1. WZnCd2O6 in P2_1/c: HLE16 effective mass of electrons 1.12 m_0
2. Y2SiGeO7 in P4_3: LDA effective mass of electrons 0.52 m_0
3. Ba2Pb2HfZr3O12 in P-4m2: r2SCAN effective mass of electrons 0.39 m_0
4. ZrHf2S4Se2 in Cm, 2D slab, layer count 2: HSE06+D3 (remark: doubtful) effective mass of electrons 0.42 m_0
5. Mo2S2SeTe in Cm, sheet, 2 layers: r2SCAN+D3(BJ) effective mass of electrons 0.55 m_0
6. Y2Ni2O5 in P42/m: TM effective mass of electrons 2.11 m_0
7. Lu4Ba3O9 in R3: PBEsol effective mass of electrons 0.42 m_0
8. Si3CO8 in C2: mBJ effective mass of electrons 0.79 m_0
9. Th2S2SeH2 in R-3m: r2SCAN+D3(BJ) effective mass of electrons 0.76 m_0
10. SbAlTe3 in P-1: N12-SX effective mass of electrons 0.22 m_0
11. BaCaTi2O6 in Pmm2: r2SCAN+rVV10 effective mass of electrons 0.72 m_0
12. Sn5BaTe6 in C2/m: r2SCAN (remark: doubtful) effective mass of electrons 0.14 m_0
13. CdI2-type silicon(IV) sulfide, 2D slab, layer count 2: r2SCAN+D3(BJ) effective mass of electrons 0.28 m_0
14. HgCd2S2Te in Imm2: TPSS (remark: doubtful: the gap is so narrow that the bands may be inverted) effective mass of electrons 0.05 m_0
15. PbCa2I6 in P-31m, 2D slab, layer count 2: LDA effective mass of electrons 0.77 m_0
16. RbFeO6I in P312: r2SCAN+rVV10 (remark: doubtful) effective mass of electrons 6.48 m_0